Simulation summary

Crystal; Space group; Case; Functional; Remark; Result
orthorhombic Hf2GeO6; Immm; -; DFT (PBE); doubtful; directionally averaged hole effective mass (harmonic mean) 1.027 m_e
Sn2TiS6; -; atomically thin sheet, in-plane εxx = εyy = +1.5%; DFT (PBE); -; "directionally averaged hole effective mass (harmonic mean) 0.350 m_e; strain energy Es 4.147 meV/atom; mean normal membrane stress (tension positive) 1.185 N/m"
tetragonal SnCs2ClI5; I4mm; -; DFT (PBE); doubtful; directionally averaged hole effective mass (harmonic mean) 0.974 m_e
monoclinic ordered Cs0.5Rb1.5Se3; Cm; (001)-plane biaxial strain: -3%; DFT (PBEsol); -; "directionally averaged hole effective mass (harmonic mean) 1.292 m_e; strain energy Es 6.637 meV/atom; mean in-plane normal stress in the tension-positive convention -1.062 GPa"
orthorhombic AlIn2Sc2N5; Imm2; -; DFT-LDA; doubtful; directionally averaged hole effective mass (harmonic mean) 0.440 m_e
trigonal Ga2InB3N6; P3m1; under 4.5 GPa; r2SCAN meta-GGA; -; directionally averaged hole effective mass (harmonic mean) 1.033 m_e
hexagonal ordered Mo0.5W0.5S2; P-6m2; (0001)-plane biaxial strain: +0.8%; GFN1-xTB (tight binding); doubtful: it relaxed to a cell whose proportions differ from the given one's by over 8%; "directionally averaged hole effective mass (harmonic mean) 0.696 m_e; strain energy Es 1.485 meV/atom; mean in-plane normal stress in the tension-positive convention 1.676 GPa"
monoclinic ordered Ge1.5Si1.5N4; Cc; (001)-plane biaxial strain: +3%; DFT (PBEsol); doubtful; directionally averaged hole effective mass (harmonic mean) 1.221 m_e